Computed values

When the (100) surface of RbMnSe2 (I-4m2) (3.9 Å film) is calculated with vdW-DF-cx, the calculated E_g is 0.00 eV.

We ran DFT-PBEsol on a neutral missing Se atom (next to 1 Mn and 2 Pt) in a sheet of Pt2MnSe6 (simulation box of 27 atoms) and found that its highest spin moment of any atom is 3.191 μB.

We ran BEEF-vdW on the (100) CoTi4 surface (I4/m) (film thickness 10.5 Å) and found that its work function φ is 3.79 eV.

When the (100) CoBaSi surface (P4/nmm) (film thickness 7.8 Å) is calculated with GAM, the work function φ is 2.88 eV.

We ran DFT (LDA) on Mg on the Ag site in SnAgPt6 (P4/mmm) (on 1 of 4 sublattice sites) and found that its N(E) within ~0.4 eV of E_F is 0.826 states/eV per atom.

We ran DFT-HSE06 on the (111) AlY3 surface (Pm-3m) (film thickness 8.2 Å) and found that its N(E) within ~0.2 eV of E_F is 0.830 states/eV per atom.

When O on the C site in Si5C (Cmc2_1) (on 1 of 6 sublattice sites) is calculated with vdW-DF-cx, the N(E) within ~0.4 eV of E_F is 0.109 states/eV per atom.

We ran DFT-HSE06 on Hf6FeNi (I4/mmm) and found that its calculated E_g is 0.00 eV.

When the (11-20) Ru7Mo surface (P-6m2) (film thickness 5.4 Å) is calculated with DFT-HSE06 (remark: doubtful: it includes the strain energy of another functional's geometry), the surface energy σ is 3.48 J m-2.

When the (100) InSrP surface (Pnma) (film thickness 11.1 Å) is calculated with DFT-r2SCAN, the average nearest-neighbor distance ⟨d_NN⟩ is 2.669 Å, the height difference between the highest and lowest nuclei in the film is 9.493 Å and the separation of the closest pair of atoms is 2.447 Å.

We ran DFT-PBEsol on Ru4YAs12 (Im-3) and found that its formation energy is -0.45 eV/atom.

We ran DFT-HSE06 on the (11-20) AlB3N4 surface (R3m) (film thickness 6.7 Å) and found that its E_vac − E_CBM is 2.85 eV.

We ran DFT-HSE06 on Cd3Mg2S5 (Imm2) and found that its unit cell dimension a is 4.101 Å, its length of lattice vector b is 20.48 Å, its length of lattice vector c is 5.791 Å, its crystal density is 3.729 g cm⁻³, its average nearest-neighbor distance ⟨d_NN⟩ is 2.488 Å and its separation of the closest pair of atoms is 2.450 Å.

We ran DFT-r2SCAN on Lu on the Ba site in RuLaBa2O6 (P-1) (on 1 of 6 sublattice sites) (remark: not the ground state) and found that its calculated largest gap near E_F is 1.216 eV and its calculated gap between the highest occupied and lowest unoccupied levels is 0.000 eV.

When Ga6Pd4Ca (P-6m2) is calculated with DFT-PBEsol, the formation energy is -0.62 eV/atom.

When a neutral missing Cd atom (next to 4 S and 2 Se) in ZnCd3S2Se2 (Amm2) (supercell size: 32 atoms, reference: pure elements) is calculated with DFT-PBEsol, the defect formation energy is 2.59 eV.

When a neutral missing Ti atom in Ti2Mg2SrO7 (Imm2) (simulation box of 24 atoms) is calculated with r2SCAN+D3(BJ), the M_tot per cell is 4 μB and the highest spin moment of any atom is 0.696 μB.

We ran HSE12s on a film with its surfaces parallel to the (100) planes of Sc5SiSe4 (roughly 9 Å in thickness, corresponding to a {310} face of the cubic parent) and found that its N(E) within ~0.2 eV of E_F is 0.387 states/eV per atom.

We ran DFT-r2SCAN on C substituting for N (site 3 of 4) in Sc5Al3N8 (R-3m) (12.5% C) and found that its unit cell dimension a is 3.073 Å, its length of lattice vector c is 60.80 Å, its average nearest-neighbor distance at the 6-coordinate dopant site is 2.304 Å and its relative change in mean atomic volume is 1.499 %.

We ran DFT-r2SCAN on a neutral missing Fe atom (next to 2 Fe, 8 Ni and 2 Pt) in Ni4PtFe3 (I4/mmm) (supercell size: 32 atoms, reference: pure elements) and found that its defect formation energy is 1.69 eV.

We ran r2SCAN+SOC on Lu on the Sc site in TiSc2B6 (P-31m) (on 1 of 12 sublattice sites) and found that its N(E) within ~0.4 eV of E_F is 0.255 states/eV per atom.

When a neutral interstitial F atom in Sn4GeSi3 (Amm2) (simulation box of 32 atoms) is calculated with DFT-r2SCAN, the largest displacement of a host atom is 1.001 Å.

When neutral antisite S on the Se sublattice in V5Se2S2 (C2/m) (simulation box of 27 atoms) is calculated with DFT-r2SCAN, the N(E) within ~0.4 eV of E_F is 0.651 states/eV per atom.

When a neutral missing Ge atom in AgBGeO4 (I-4) (supercell size: 28 atoms, reference: pure elements) is calculated with vdW-DF2 (remark: doubtful: it includes the strain energy of another functional's geometry), the defect formation energy is 6.19 eV.